Simulation summary

r2SCAN with semicore states predicts that an O atom (bonded to 1 In and 2 Ga at 1.83 to 2.07 Å) in amorphous InGaZnO₄ quenched at 270 K/ps (no defects, quench #5) (remark: such values missed their lab check; a learned potential made the glass) has a quadrupole coupling C_Q of ¹⁷O of 4.53 MHz.